pristine NiSi(010) in the Pnma setting with b as the smallest lattice parameter, Ti atom (in Br3Ti; bonded to 3 Br, and to 3 Ni and Si of the surface) of reacted TiBr4 (split into Br3Ti (on Ni and Si) and Br (on Si)), coverage 0.89 per nm² by r2SCAN on r2SCAN+rVV10 geometries (remark: the thin slab distorts; the surface is metastable, as it has a lower form; other products may be lower) => Bader charge of Ti (ground state) 1.51 e, Bader charge of Ti (with the core hole, counting its charge) 1.14 e, adsorbate's gain of Bader electrons with the core hole (which overstates the charge transfer) 1.26
InGaZnO4 (space group P2/m), Mg on Zn's site next to W on In's site, Ga and Zn ordered in rows, charge +1, spin 1, on the In site with 6 O at a mean 2.19 Å, about C1 symmetry, nucleus: W with 6 O at 2.02 to 2.12 Å, part of the defect and with the most spin by HSE06 (remark: sensitive to the k-mesh) => net spin on the atom (in its Voronoi cell) 1.537 electrons, net s spin on the atom (in its PAW sphere) 0.112 electrons, net p spin on the atom (in its PAW sphere) 0.004 electrons, net d spin on the atom (in its PAW sphere) 1.454 electrons, net f spin on the atom (in its PAW sphere) 0.001 electrons
amorphous In-Ga-O with In:Ga = 2:1, Ga atom (bonded to 5 O; 3.98 Å from the defect) at an O vacancy (charge 0; the missing O was bonded to 3 In and 1 Ga; nearest metals In at 2.0 Å, In at 2.1 Å, In at 2.1 Å, Ga at 2.3 Å and Ga at 4.0 Å) by LAK on r2SCAN geometries (remark: such values missed their lab check; a learned potential made the glass; it may ionize in a larger cell) => quadrupole coupling C_Q of ⁷¹Ga 15.5 MHz
Ca+Si co-substituted rocksalt Al0.75Sc0.25N (cation-site fractions: 2.08% Ca, 2.08% Si), stress-free, one quasi-random Al34Sc12SiCaN48 cell by r2SCAN+rVV10 => mean Bader charge of Al 2.53 e, mean Bader charge of Sc 1.89 e, mean Bader charge of Ca 1.36 e, mean Bader charge of Si 3.10 e, mean Bader charge of N -2.35 e
fcc Al Σ5(001) twist GB with Ti solute, substituting for Al, 1.25 solute atoms per nm² by PBEsol + Landauer transport (remark: the same calculation in r2SCAN missed its lab check on pure metals' clean boundaries; the solute changed the boundary's structure; may not be converged) => specific resistance added to the clean boundary's 0.131 fΩ m², specific resistance 0.354 fΩ m², mean electron reflection probability 35.3 %, Landauer conductance per area 0.9972 ×10¹⁵ S/m²
reaction Ni(CH2CHCH2)Cp(g) + 2 SiH4(g) → NiSi2(s) + CpH(g) + 3/2 C2H2(g) + 9/2 H2(g) by RPBE//rev-vdW-DF2 (remark: this method missed its lab check, putting depositions too far uphill) => electronic reaction energy 1.72 eV, reaction free energy with each gas at 1 bar (200 °C) -0.99 eV, reaction free energy with each gas at 1 bar (300 °C) -1.49 eV, reaction free energy with each gas at 1 bar (400 °C) -1.99 eV
clean In0.5Ga0.5As(110), surface Ga atom (bonded to 3 As, and to O of the adsorbate; 0.6 Å below the adsorbate-free surface's top heavy atom) beside intact adsorbed acetic acid, coverage 0.69 per nm² by r2SCAN+rVV10 (remark: the alloy is an ordered stand-in) => bond length Ga-As 2.46 Å, bond length Ga-O (to the adsorbate) 2.04 Å
entrance-channel complex of the gas-phase Ta(CH3O)I4 + CH3OH → Ta(CH3O)2I3 + HI protolysis, singlet by ωB97X-D3(BJ) => entropy at 298 K and 1 bar relative to the separated reactants -161.2 J/(mol K), total Hirshfeld charge on the first reactant's atoms -0.20 e
polar orthorhombic (Pca21) Hf0.5Zr0.5O2 with Zn on 3.12% of the cation sites and compensating vacancies on 1.56% of the O sites, clamped to the polar phase's (111) plane at +2% biaxial strain, in its own lowest orientation, one quasi-random Zr16Hf15ZnO63 cell by HSE06 on r2SCAN+rVV10 geometries (remark: not checked against measurements) => energy relative to the polar Pca21 film 0.0 meV per formula unit
La2Si2O7 (amorphous), one H2O molecule, at one cell's bottleneck, in a ring of 3 La, 1 Si and 4 O atoms, centred 1.66 Å from the nearest atom of the undisturbed glass, closest contact H to O 1.40 Å by transition-state theory on r2SCAN+rVV10 (remark: not checked against measurements; a learned potential made the glass; bonds of the glass change; may hold only below about 10^-4 Pa; for the intact gas, which may also react with the glass; uncertain by an order of magnitude or more; a real film may be far more permeable) => log10 of the permeability in mol/(m s Pa) (that cell's, dilute gas, 25 °C) -29.5
an extra Ti atom in silicon-rich hydrogenated amorphous silicon nitride (SiN:H) with 13% H, charge 0, mean over cells' lowest sites by PBEsol on r2SCAN geometries (remark: not checked against measurements; the glass is a bond-switching model) => solution energy (against bulk Ti) 0.39 eV, solution energy (against a free Ti atom) -5.43 eV
interstitial Ni in a-SiOₓ with stoichiometry parameter x = 1.5, mean over cells' lowest sites by r2SCAN+rVV10 on r2SCAN geometries (remark: not checked against measurements; the glass is a bond-switching model) => transition level above valence band (+1/0) 0.43 eV, transition level above valence band (0/-1) 2.48 eV
4H-SiC (space group P63mc), S on C's site next to vanadium (V, which isn't a vacancy) on Si's site, in its lowest form at each charge by DD-r2SCAN (remark: not checked against measurements) => transition level above valence band (+1/0) 2.99 eV, pressure coefficient of the transition level's height above the valence band (+1/0) 9 meV/GPa, pressure coefficient of the transition level's depth below the conduction band (+1/0) -6 meV/GPa
reaction Sc(Me-amd)Cp2(g) + SiH3Cl(g) → ScSi(s) + 5/2 CpH(g) + 3/2 HCN(g) + 9/4 H2(g) + 1/4 N2(g) + HCl(g), Me-amd: N,N'-dimethylacetamidinate by ωB97M-V with measured sublimation enthalpies and rev-vdW-DF2's formation energy of the solid (remark: this method missed its lab check) => reaction enthalpy at 298 K 5.94 eV
Ga3AlP4 (space group No. 215), platinum replacing gallium, an ordered alloy by HSE06 (remark: spin-orbit coupling matters here, and is left out; less sure for a partly filled d or f shell) => transition level above valence band (+1/0) 0.53 eV, transition level below conduction band (+1/0) 1.76 eV, transition level above valence band (0/-1) 1.14 eV, transition level below conduction band (0/-1) 1.15 eV, transition level above valence band (-1/-2) 1.50 eV, transition level below conduction band (-1/-2) 0.79 eV
the reactant complex of the gas-phase ligand exchange HfH3(CH3O) + AlH3 → HfH4 + AlH2(CH3O), singlet by ωB97X-D3(BJ) => entropy at 298 K and 1 bar relative to the separated reactants -138.8 J/(mol K), Hf-Al distance (additional bond between the two reactants) 2.67 Å, Hf-Al Mayer bond order (additional bond between the two reactants) 0.48, Hf-H distance (additional bond between the two reactants) 2.24 Å, Hf-H Mayer bond order (additional bond between the two reactants) 0.24, H-Al distance (additional bond between the two reactants) 1.67 Å
gas-phase reaction Hf(MeCp)2(CH3)2 + cyclo[OSiH2OSiH2] → Hf(OSiH2OSiH2(cyclo[C(CH3)CHCHCHCH]))(MeCp)(CH3)2, second reactant: a molecular model of a siloxane ring of two Si; surface modeled: silica by PW6B95-D3(BJ)//ωB97X-D3(BJ) (remark: not checked against measurements; part of the path wasn't followed, so the barrier may be higher) => activation enthalpy at 298 K (from separated reactants, singlet path) 79.8 kJ/mol
elementary step Rh(CH2CHCHCH2)* + * → Rh* + CH2CHCHCH2* on Rh(100) by harmonic transition-state theory on r2SCAN+rVV10//rev-vdW-DF2 (remark: the same calculation in rev-vdW-DF2 missed its lab check on barriers) => log10 of the forward rate constant in s⁻¹ (200 °C) 9.9, log10 of the forward rate constant in s⁻¹ (300 °C) 10.4, log10 of the forward rate constant in s⁻¹ (400 °C) 10.7, log10 of the backward rate constant in s⁻¹ (300 °C, per site at unit coverages) 9.1
single Bi adatom on the Ru(0001) surface by transition-state theory on RPBE with r2SCAN+rVV10's prefactor (remark: the same calculation in r2SCAN+rVV10 missed its lab check on barriers; only a scale, as the barrier is under 3 kT) => rate per path of hopping in the easiest direction (100 °C) 5.7e+10 s⁻¹, rate per path of hopping in the easiest direction (250 °C) 1.3e+11 s⁻¹, rate per path of hopping in the easiest direction (400 °C) 2.2e+11 s⁻¹
Ga2O3(010) (β phase, clean surface), band of the antisymmetric Si-C stretch of CH3 bonded to Si (mixed with the rock of CH3 bonded to Si; one mode per cell) at the reacting site after the step SiMe3(NMe2) → SiMe3* + NMe2*, 1.4 nm² cell by PBEsol (remark: such values missed their lab check in r2SCAN+rVV10; the product may have lower forms) => harmonic wavenumber 656 cm-1
amorphous InGaZnO_x (In/Ga/Zn molar ratio 2/3/1), O atom (bonded to 1 In and 2 Ga at 1.83 to 2.24 Å), defect-free, quenched sample 5 by r2SCAN (remark: such values missed their lab check; a learned potential made the glass) => quadrupole coupling C_Q of ¹⁷O 3.78 MHz, field-gradient asymmetry η 0.55
reaction CoCp(CO)2* → CoCp(CO)* + CO* on Si-terminated CoSi2(111) precovered with 16.1 Si per nm², 1.49 nm² cell by RPBE//rev-vdW-DF2 (remark: the reactant is unbound in this method, so this means little) => activation barrier from the adsorbed reactant 0.71 eV
alpha-quartz silicon dioxide, vacancy–hydrogen defect pair (V_O–H_i), net spin 0 μB at charge +1 and 1 μB at charge 0 by DD-r2SCAN + one-dimensional multiphonon theory with HSE06 coupling (remark: one charge is never the lowest (negative U); one vibration describes it poorly; from an extrapolated curve; near or past the s-wave limit, so it only shows fast capture; such values missed their lab check badly, and real capture can be far faster) => direct multiphonon capture cross-section at 300 K (electron capture at charge +1) 4.2e-13 cm²
monoclinic HfO2 (space group P21/c), La on Hf's site next to Si on Hf's site, charge 0, spin 1/2, about C1 symmetry, nucleus: Hf with 7 O at 2.01 to 2.33 Å, 2.11 Å from the atom with the most spin by DD-PBE0 on HSE06 geometries (remark: a lower, rearranged state exists; the isotropic part lacks core polarization) => isotropic ¹⁷⁷Hf hyperfine coupling a -11.4 MHz, axial ¹⁷⁷Hf hyperfine coupling b (A∥ = a + 2b) 0.56 MHz